Calculated properties

Crystal & Space group & System & Functional & Result \\
\hline
WMoS2Se2 & Pmn21 & Sc substituting for W, 1 in 4 & r2SCAN+rVV10 & lattice parameter a 3.290 Å; cell length b 12.79 Å; cell parameter along the c axis 5.688 Å; average of the 6 shortest interatomic distances from the doping site 2.553 Å; volumetric strain based on volume per atom 2.129 % \\
Cs2PSe5 & P-1 & - & r2SCAN meta-GGA & lattice parameter a 7.499 Å; cell length b 7.623 Å; cell parameter along the c axis 10.33 Å \\
YGaAl6N8 & P-42m & Ca substituting for Y, 1 in 4 & r2SCAN meta-GGA & lattice parameter a 4.496 Å; cell parameter along the c axis 9.002 Å; average of the 4 shortest interatomic distances from the doping site 2.217 Å; volumetric strain based on volume per atom -0.095 % \\
In3Ga2P4As & Cm & Hg substituting for Ga (site 2 of 2), 1 in 6 & r2SCAN meta-GGA & lattice parameter a 13.55 Å; cell length b 4.090 Å; cell parameter along the c axis 10.03 Å; average of the 4 shortest interatomic distances from the doping site 2.545 Å; volumetric strain based on volume per atom 1.280 % \\
tetragonal scheelite BiVO4 & - & Zn substituting for Bi, 1 in 4 & r2SCAN meta-GGA & lattice parameter a 5.038 Å; cell parameter along the c axis 11.44 Å; average of the 8 shortest interatomic distances from the doping site 2.384 Å; volumetric strain based on volume per atom -4.793 % \\
Zr3Zn3N & Fd-3m & Li substituting for Zn (6-fold site), 1 in 12 & r2SCAN meta-GGA & lattice parameter a 12.10 Å; average of the 6 shortest interatomic distances from the doping site 2.576 Å; volumetric strain based on volume per atom 0.387 % \\
Hg4S3Se & Pm & - & r2SCAN meta-GGA & lattice parameter a 6.924 Å; cell length b 4.233 Å; cell parameter along the c axis 7.344 Å; density 7.542 g/cm^3; average nearest-neighbor distance 2.578 Å; mean nearest-neighbour (NN) distance of selenium for a coordination number of 4 2.662 Å \\
Hf3Cr2C2N3 & R3m & S substituting for N (site 1 of 3), 1 in 12 & DFT (PBEsol) & lattice parameter a 3.171 Å; cell parameter along the c axis 36.91 Å; average of the 6 shortest interatomic distances from the doping site 2.422 Å; volumetric strain based on volume per atom 2.526 % \\
Na6CdGe2 & C2/m & - & r2SCAN meta-GGA & lattice parameter a 10.03 Å; cell length b 5.190 Å; cell parameter along the c axis 9.174 Å; density 2.796 g/cm^3; average nearest-neighbor distance 2.909 Å; lattice angle β of the conventional cell 100.2 degrees \\
Ti2FeIr & Fm-3m & - & DFT (PBEsol) & lattice parameter a 6.032 Å \\
Si13C & Imm2 & P substituting for Si (site 3 of 7), 3.85% P & r2SCAN meta-GGA & lattice parameter a 3.757 Å; cell length b 26.27 Å; cell parameter along the c axis 5.214 Å; average distance from the impurity site to its closest neighbour 1.872 Å; volumetric strain based on volume per atom -0.835 % \\
HfTiO & P2/m & - & r2SCAN meta-GGA & lattice parameter a 5.012 Å; cell length b 3.093 Å; cell parameter along the c axis 5.315 Å; density 9.771 g/cm^3; average nearest-neighbor distance 2.212 Å; mean nearest-neighbour (NN) distance of titanium for a coordination number of 3 2.216 Å \\
Ni2AgCuAl6 & P3m1 & - & r2SCAN meta-GGA & lattice parameter a 4.124 Å; cell parameter along the c axis 10.00 Å \\
MnRh3Al4 & P4/mmm & - & DFT (PBEsol) & lattice parameter a 2.947 Å; cell parameter along the c axis 11.91 Å; density 7.574 g/cm^3; average nearest-neighbor distance 2.550 Å; mean nearest-neighbour (NN) distance of rhodium for a coordination number of 8 2.570 Å \\
Ba2BiNbO6 & R3 & - & DFT (PBEsol) & lattice parameter a 5.958 Å; cell parameter along the c axis 16.34 Å \\
Fe2Pt4Ni5 & C2/m & - & DFT (PBEsol) & lattice parameter a 13.30 Å; cell length b 3.695 Å; cell parameter along the c axis 5.719 Å \\
Ti3Ru4Al & Pmmm & Pt substituting for Ru (next to 4 Al and 4 Ti), 1 in 16 & r2SCAN meta-GGA & lattice parameter a 3.057 Å; cell length b 4.294 Å; cell parameter along the c axis 8.641 Å; average of the 8 shortest interatomic distances from the doping site 2.663 Å; volumetric strain based on volume per atom 0.416 % \\
SiS2 & P21/c & Ga substituting for Si, 1 in 12 & r2SCAN+D3(BJ) & lattice parameter a 6.226 Å; cell length b 7.744 Å; cell parameter along the c axis 5.865 Å; average of the 4 shortest interatomic distances from the doping site 2.273 Å; volumetric strain based on volume per atom 0.024 % \\
CsNaSe & P4/nmm & Hg substituting for Na, 1 in 8 & r2SCAN meta-GGA & lattice parameter a 4.987 Å; cell parameter along the c axis 8.195 Å; average of the 4 shortest interatomic distances from the doping site 3.057 Å; volumetric strain based on volume per atom 0.748 % \\
Al2TeSe4 & I4/m & - & r2SCAN meta-GGA & lattice parameter a 7.688 Å; cell parameter along the c axis 6.365 Å \\
MgO2 & Pa-3 & Ca substituting for Mg, 1 in 16 & r2SCAN meta-GGA & lattice parameter a 4.870 Å; average of the 6 shortest interatomic distances from the doping site 2.279 Å; volumetric strain based on volume per atom 2.262 % \\
PtTe5 & - & (100) film, about 10 Å thick & DFT (PBEsol) & lattice parameter a 4.110 Å; cell length b 8.086 Å; average nearest-neighbor distance 2.721 Å; vertical distance between the top and bottom atoms 8.182 Å \\
Sr2Mg3Ag2 & C2/m & Au substituting for Mg (next to 4 Ag and 2 Mg), 1 in 12 & r2SCAN meta-GGA & lattice parameter a 11.36 Å; cell length b 4.614 Å; cell parameter along the c axis 7.992 Å; average of the 6 shortest interatomic distances from the doping site 2.931 Å; volumetric strain based on volume per atom -1.793 % \\
CaCo2Ga3 & Cmcm & Cd substituting for Ga (9-fold site), 1 in 12 & r2SCAN meta-GGA & lattice parameter a 9.844 Å; cell length b 7.631 Å; cell parameter along the c axis 5.232 Å; average of the 9 shortest interatomic distances from the doping site 2.672 Å; volumetric strain based on volume per atom 2.159 % \\